r²SCAN predicts that Na2Zn3F8 [C2/m] has an average partial charge on sodium by Bader partitioning of 0.91 e, an average partial charge on zinc by Bader partitioning of 1.50 e and an average partial charge on fluorine by Bader partitioning of -0.79 e. r²SCAN predicts that CsCl-type PrHg has an average partial charge on praseodymium by Bader partitioning of 1.29 e and an average partial charge on mercury by Bader partitioning of -1.29 e. r2SCAN+U predicts that Tl2AgNpBr8 [P2/m] has an average partial charge on thallium by Bader partitioning of 0.75 e, an average partial charge on silver by Bader partitioning of 0.64 e, an average partial charge on neptunium by Bader partitioning of 2.18 e and an average partial charge on bromine by Bader partitioning of -0.54 e. r²SCAN gives tetragonal Li<sub>3</sub>PaO<sub>4</sub> [I4/mmm] an average partial charge on lithium by Bader partitioning of 0.90 e, an average partial charge on protactinium by Bader partitioning of 2.86 e and an average partial charge on oxygen by Bader partitioning of -1.39 e.